Simulation summary

PBEsol + Boltzmann transport with a constant mean free path run on La3MgBi5 in P63/mcm, structure optimized with r2SCAN (remark: the same calculation in r2SCAN missed its lab check; without dispersion, so weakly bound layers or chains may lie too far apart) finished: 1/(e·abs(mean R_H)) at 295 K = 2.10 ×10²² cm⁻³, μ_Hall/ℓ (T = 295 K, MFP ℓ in nm) = 0.945 cm² V⁻¹ s⁻¹
r²SCAN + Boltzmann transport with a constant mean free path run on Chevrel LiMo6S8, structure optimized with r2SCAN (remark: this method missed its lab check; the bands' parts of the mean Hall coefficient nearly cancel, so unequal scattering could change even its sign) finished: 1/(e·abs(mean R_H)) at 295 K = 6.13 ×10²² cm⁻³, μ_Hall/ℓ (T = 295 K, MFP ℓ in nm) = 0.308 cm² V⁻¹ s⁻¹
LAK + Boltzmann transport with a constant mean free path run on CaRh2B2 in Fddd, r2SCAN-optimized geometry with lattice parameters a < b < c (remark: the same calculation in r2SCAN missed its lab check) finished: 1/(e·abs(mean R_H)) at 295 K = 0.997 ×10²² cm⁻³, μ_Hall/ℓ (T = 295 K, MFP ℓ in nm) = 1.53 cm² V⁻¹ s⁻¹
PBEsol + Boltzmann transport with a constant mean free path run on C40 NbGe2, structure optimized with r2SCAN (remark: the same calculation in r2SCAN missed its lab check) finished: 1/(e·abs(mean R_H)) at 295 K = 2.66 ×10²² cm⁻³, μ_Hall/ℓ (T = 295 K, MFP ℓ in nm) = 1.34 cm² V⁻¹ s⁻¹
PBEsol + Boltzmann transport with a constant mean free path run on ScRuP in P-62m, structure optimized with r2SCAN (remark: the same calculation in r2SCAN missed its lab check; so anisotropic that a polycrystal's value can lie far from the mean) finished: 1/(e·abs(mean R_H)) at 295 K = 0.413 ×10²² cm⁻³
HSE06 + Boltzmann transport with a constant mean free path run on LiCaGe2 in Pnma, DFT-r2SCAN optimised structure, b_0 < a_0 < c_0 (remark: the same calculation in r2SCAN missed its lab check; so anisotropic that a polycrystal's value can lie far from the mean) finished: 1/(e·abs(mean R_H)) at 295 K = 0.818 ×10²² cm⁻³, μ_Hall/ℓ (T = 295 K, MFP ℓ in nm) = 2.59 cm² V⁻¹ s⁻¹
r²SCAN+SOC + Boltzmann transport with a constant mean free path run on LaPdCd2 in Cmcm, r2SCAN-relaxed structure, a < c < b (remark: the same calculation in r2SCAN missed its lab check; so anisotropic that a polycrystal's value can lie far from the mean) finished: 1/(e·abs(mean R_H)) at 295 K = 1.95 ×10²² cm⁻³, μ_Hall/ℓ (T = 295 K, MFP ℓ in nm) = 1.42 cm² V⁻¹ s⁻¹
HSE06 + Boltzmann transport with a constant mean free path run on NaTl in P63/mmc, structure optimized with r2SCAN (remark: the same calculation in r2SCAN missed its lab check; so anisotropic that a polycrystal's value can lie far from the mean) finished: 1/(e·abs(mean R_H)) at 295 K = 0.0925 ×10²² cm⁻³, μ_Hall/ℓ (T = 295 K, MFP ℓ in nm) = 12.5 cm² V⁻¹ s⁻¹
LAK + Boltzmann transport with a constant mean free path run on PdGa5 in I4/mcm, structure optimized with r2SCAN (remark: the same calculation in r2SCAN missed its lab check; so anisotropic that a polycrystal's value can lie far from the mean) finished: 1/(e·abs(mean R_H)) at 295 K = 2.58 ×10²² cm⁻³, μ_Hall/ℓ (T = 295 K, MFP ℓ in nm) = 1.18 cm² V⁻¹ s⁻¹
LAK + Boltzmann transport with a constant mean free path run on Ta6Zn7 in R-3m, structure optimized with r2SCAN (remark: the same calculation in r2SCAN missed its lab check) finished: 1/(e·abs(mean R_H)) at 295 K = 0.575 ×10²² cm⁻³, μ_Hall/ℓ (T = 295 K, MFP ℓ in nm) = 3.53 cm² V⁻¹ s⁻¹
LAK + Boltzmann transport with a constant mean free path run on SrTl2 in P63/mmc, structure optimized with r2SCAN (remark: the same calculation in r2SCAN missed its lab check) finished: 1/(e·abs(mean R_H)) at 295 K = 0.203 ×10²² cm⁻³, μ_Hall/ℓ (T = 295 K, MFP ℓ in nm) = 5.92 cm² V⁻¹ s⁻¹
PBEsol + Boltzmann transport with a constant mean free path run on SrPd2Bi2 in P21/m, DFT-r2SCAN optimised structure, b_0 < a_0 < c_0 (remark: the same calculation in r2SCAN missed its lab check; without dispersion, so weakly bound layers or chains may lie too far apart; so anisotropic that a polycrystal's value can lie far from the mean) finished: 1/(e·abs(mean R_H)) at 295 K = 3.23 ×10²² cm⁻³, μ_Hall/ℓ (T = 295 K, MFP ℓ in nm) = 1.01 cm² V⁻¹ s⁻¹